Simulation summary

r2SCAN+D3(BJ) gives ordered Ta0.5Nb1.5O5 [Pm] (remark: doubtful: it includes the strain energy of another functional's geometry) an enthalpy of mixing ΔH_mix from the Pmmn end members Ta2O5 and Nb2O5 of 1.215 meV atom⁻¹.